Nb4Si3GeSe4 (I-42m, tetragonal) by r2SCAN+D3(BJ) (remark: doubtful: the reference from which the result counts may be unsound) → enthalpy of mixing ΔH_mix from the P4/nmm end members NbSiSe and NbGeSe 0.236 meV per atom
Nb2SiGeSe2 (P-4m2) by r2SCAN+D3(BJ) (remark: doubtful: the reference from which the result counts may be unsound) → enthalpy of mixing ΔH_mix from the P4/nmm end members NbSiSe and NbGeSe 2.077 meV per atom